Calculated properties

Within DFT-PBEsol, the (110) facet of CaZnAs (calcium zinc arsenide) in C2/m, no. 12 (d$_{slab}$ = 11.6 Å) is found to have a surface energy per unit area of 1.06 J/m2.
The (11-20) facet of La$_3$GeS$_2$ in P-3m1, no. 164 (d$_{slab}$ = 10.6 Å) was studied in PET-OMat-S (machine-learned potential), where its surface energy per unit area equals 0.92 J/m2.
Within N12, the (10-10) surface of Y3RhGa3Sn2 in P-62m (12.4 Å film) (remark: doubtful: it includes the strain energy of another functional's geometry) is found to have a surface energy per unit area of 1.05 J/m2.
The (001) surface of lacunar spinel V4GeSe8 in F-43m (10.0 Å film) was studied in DFT-r2SCAN (remark: doubtful: it includes the strain energy of another functional's geometry), where its surface energy per unit area equals 0.24 J/m2.
Within PET-OMat-S (machine-learned potential), the (010) facet of Hg$_3$SSe$_2$ in Cc, no. 9 (d$_{slab}$ = 12.8 Å) is found to have a surface energy per unit area of 0.14 J/m2.
Within DFT-HSE06, the (100) facet of LuBiO$_3$ (lutetium bismuth oxide) in Pnma, no. 62 (d$_{slab}$ = 9.1 Å) is found to have a surface energy per unit area of 0.88 J/m2.
The (001) facet of BaAg$_2$AlSe$_4$ (barium silver aluminum selenide) in I222, no. 23 (d$_{slab}$ = 12.0 Å) was studied in DFT-HSE06 (remark: doubtful: it includes the strain energy of another functional's geometry), where its surface energy per unit area equals 0.28 J/m2.
The (101) surface of Fe3Pt2Pd in P4/mmm (10.4 Å film) was studied in HISS (remark: doubtful: it includes the strain energy of another functional's geometry), where its surface energy per unit area equals 1.81 J/m2.
Within DFT (LDA), the (10-10) surface of LiTl2TiCl6 in R-3 (6.0 Å film) (remark: doubtful: it includes the strain energy of another functional's geometry) is found to have a surface energy per unit area of 0.44 J/m2.
The (001) surface of CuPtSb in Cmce (6.4 Å film) was studied in PET-OMAD-S (machine-learned potential), where its surface energy per unit area equals 1.38 J/m2.
The (11-20) surface of BaSrAu4 in P6/mmm (7.1 Å film) was studied in PET-OMat-S (machine-learned potential), where its surface energy per unit area equals 0.60 J/m2.
The (100) facet of BeZnS$_2$ (beryllium zinc sulfide) in Pmn2$_1$, no. 31 (d$_{slab}$ = 10.8 Å) was studied in rev-vdW-DF2+U (remark: doubtful: it includes the strain energy of another functional's geometry), where its surface energy per unit area equals 0.70 J/m2.
Within DFT-r2SCAN, the (11-20) facet of RbScTe$_2$ (rubidium scandium telluride) in P6$_3$/mmc, no. 194 (d$_{slab}$ = 8.5 Å) is found to have a surface energy per unit area of 0.34 J/m2.
Within DFT-r2SCAN, the (001) facet of Y$_3$Pt intermetallic in Pnma, no. 62 (d$_{slab}$ = 12.9 Å) is found to have a surface energy per unit area of 1.22 J/m2.
Within PBEsol+D3(BJ), the (0001) facet of quartz (SiO$_2$) in P3$_2$21, no. 154 (d$_{slab}$ = 9.1 Å) (remark: doubtful: it includes the strain energy of another functional's geometry) is found to have a surface energy per unit area of 2.51 J/m2. In the lab, SiO2 (quartz, P3121) shows a mean surface energy of 0.78 J/m² (powder).
Within DFT-PBEsol, the (010) facet of ScSbTe$_3$ in Pnma, no. 62 (d$_{slab}$ = 6.3 Å) is found to have a surface energy per unit area of 0.59 J/m2.
Within DFT-r2SCAN, the (001) surface of orthorhombic YFeO3 in Pnma (10.3 Å film) (remark: doubtful) is found to have a surface energy per unit area of 1.34 J/m2.
The (100) facet of Ta$_2$Pd intermetallic in P4/nmm, no. 129 (d$_{slab}$ = 8.2 Å) was studied in EAM (force field), where its surface energy per unit area equals 2.12 J/m2.
The (11-20) facet of Y$_3$Se$_2$ (yttrium selenide) in R-3m, no. 166 (d$_{slab}$ = 3.9 Å) was studied in PET-OMAD-S (machine-learned potential), where its surface energy per unit area equals 1.04 J/m2.
Within DFT (LDA), the (110) facet of PbSn$_2$S$_2$Se in Cmc2$_1$, no. 36 (d$_{slab}$ = 5.7 Å) (remark: doubtful: it includes the strain energy of another functional's geometry) is found to have a surface energy per unit area of 0.19 J/m2.
The (10-11) facet of Ca$_4$Se$_3$ (calcium selenide) in R-3m, no. 166 (d$_{slab}$ = 3.5 Å) was studied in SevenNet-l3i5 (machine-learned potential), where its surface energy per unit area equals 0.45 J/m2.
Within PET-OMat-S (machine-learned potential), the (110) facet of Au$_8$Ge (gold germanide) in I4/mmm, no. 139 (d$_{slab}$ = 6.2 Å) is found to have a surface energy per unit area of 0.82 J/m2.
The (110) facet of AuCu$_2$Zn intermetallic in Pmm2, no. 25 (d$_{slab}$ = 10.8 Å) was studied in vdW-DF-C09 (remark: doubtful: it includes the strain energy of another functional's geometry), where its surface energy per unit area equals 1.75 J/m2.
The (100) facet of Pb$_4$SnSe$_2$Te$_3$ in Imm2, no. 44 (d$_{slab}$ = 8.9 Å) was studied in SOGGA (remark: doubtful: it includes the strain energy of another functional's geometry), where its surface energy per unit area equals 0.32 J/m2.
The (110) facet of PtNi$_2$CuAl$_4$ intermetallic in P4mm, no. 99 (d$_{slab}$ = 10.3 Å) was studied in DFT-HSE06 (remark: doubtful: it includes the strain energy of another functional's geometry), where its surface energy per unit area equals 1.36 J/m2.
Within r2SCAN+SOC, the (0001) surface of Sr2PtSn6 in P-3m1 (12.0 Å film) is found to have a surface energy per unit area of 0.67 J/m2.
The (010) surface of Ca2AlBiO6 in P21/c (11.1 Å film) was studied in MACE-MPA-0+D3(BJ) (machine-learned potential), where its surface energy per unit area equals 1.22 J/m2.
Within r2SCAN+SOC, the (001) facet of Ti$_5$Ru$_6$Al intermetallic in Immm, no. 71 (d$_{slab}$ = 19.3 Å) (remark: doubtful: it includes the strain energy of another functional's geometry) is found to have a surface energy per unit area of 2.90 J/m2.
Within DFT-HSE06, the (11-20) facet of Zr$_3$VIn$_2$C$_2$ (zirconium vanadium indium carbide) in P3m1, no. 156 (d$_{slab}$ = 6.5 Å) (remark: doubtful: it includes the strain energy of another functional's geometry) is found to have a surface energy per unit area of 1.98 J/m2.
The (100) facet of LaIr$_2$In$_2$ intermetallic in I4/mmm, no. 139 (d$_{slab}$ = 4.3 Å) was studied in vdW-DF-cx (remark: doubtful: it includes the strain energy of another functional's geometry), where its surface energy per unit area equals 1.38 J/m2.
The (001) surface of RbAu2PSe4 in I222 (13.1 Å film) was studied in DFT-HSE06, where its surface energy per unit area equals 0.10 J/m2.
Within DFT-PBEsol, the (110) surface of TlPS3 in Immm (10.2 Å film) is found to have a surface energy per unit area of 0.07 J/m2.